{"formula": "(100)-oriented ZnNiRhHf surface", "sg": "I4̄m2", "case": "4.0-Å-thick slab", "xc": "r2SCAN+rVV10", "E_surf [J/m2]": 2.3}